Crystal & Symmetry & Functional & Result \\
\hline
hexagonal SrFe$_{2}$Al$_{9}$ & No. 191 & DFT-r2SCAN & Fe 3d electron count per atom (filled states) 7.2; mean energy of the filled iron 3d states measured from the Fermi level -1.67 eV; Al 3p electron count per atom (filled states) 2.2; mean energy of the filled aluminum 3p states measured from the Fermi level -3.30 eV \\
hexagonal BaLaTe$_{2}$ & No. 194 & r2SCAN+rVV10 & Ba 5p electron count per atom (filled states) 6.0; mean energy of the filled barium 5p states measured from the Fermi level -14.70 eV; La 5d electron count per atom (filled states) 2.1; La 4f electron count per atom (filled states) 0.2; mean energy of the filled lanthanum 4f states measured from the Fermi level -2.48 eV; Te 5s electron count per atom (filled states) 1.7 \\
orthorhombic Rh$_{5}$PdIn$_{6}$ & No. 65 & DFT-r2SCAN & Rh 4d electron count per atom (filled states) 8.5; mean energy of the filled rhodium 4d states measured from the Fermi level -2.50 eV; Pd 4d electron count per atom (filled states) 9.4; mean energy of the filled palladium 4d states measured from the Fermi level -3.58 eV; In 5s electron count per atom (filled states) 0.9; mean energy of the filled indium 5s states measured from the Fermi level -7.02 eV \\
monoclinic C$_{4}$H$_{4}$N$_{8}$O$_{2}$ & No. 14 & r2SCAN+rVV10 & N 2p electron count per atom (filled states) 3.1; centroid of the occupied N 2p PDOS (E$_{VBM}$ = 0) -5.42 eV \\
rhombohedral CsAgMn$_{2}$I$_{8}$ & No. 148 & r2SCAN+U+rVV10 & Cs 5p electron count per atom (filled states) 6.0; mean energy of the filled cesium 5p states measured from the Fermi level -7.67 eV; Ag 4d electron count per atom (filled states) 9.7; mean energy of the filled silver 4d states measured from the Fermi level -3.75 eV; Mn 3d electron count per atom (filled states) 5.3; mean energy of the filled manganese 3d states measured from the Fermi level -3.84 eV \\
tetragonal TiNi$_{6}$Ge & No. 123 & DFT-r2SCAN & Ge 4p electron count per atom (filled states) 3.1; mean energy of the filled germanium 4p states measured from the Fermi level -5.03 eV \\
cubic HfFeCoSn & No. 216 & DFT-r2SCAN & Hf 5d electron count per atom (filled states) 3.3; mean energy of the filled hafnium 5d states measured from the Fermi level -2.72 eV; Fe 3d electron count per atom (filled states) 7.0; mean energy of the filled iron 3d states measured from the Fermi level -1.74 eV; Co 3d electron count per atom (filled states) 7.9; mean energy of the filled cobalt 3d states measured from the Fermi level -2.26 eV \\
tetragonal CaAgRuF$_{6}$ & No. 102 & DFT-r2SCAN & Ag 4d electron count per atom (filled states) 9.9; centroid of the occupied Ag 4d PDOS (E$_{VBM}$ = 0) -1.88 eV; Ru 4d electron count per atom (filled states) 6.0; centroid of the occupied Ru 4d PDOS (E$_{VBM}$ = 0) -2.39 eV; F 2p electron count per atom (filled states) 5.7; centroid of the occupied F 2p PDOS (E$_{VBM}$ = 0) -5.53 eV \\